Calculated properties

BN (space group No. 216), missing boron atom, charge -2, spin 1/2, about C3v symmetry, nucleus: B with 4 N at 1.56 to 1.57 Å, 2.86 Å from the atom with the most spin, mean of 3 alike by r²SCAN on HSE06 geometries (remark: in a test radical the isotropic part was over 25% off the all-electron value) → ¹¹B Fermi contact term A_iso -2.66 MHz, dipolar hyperfine coupling T of ¹¹B (A∥ = a_iso + 2T) 0.75 MHz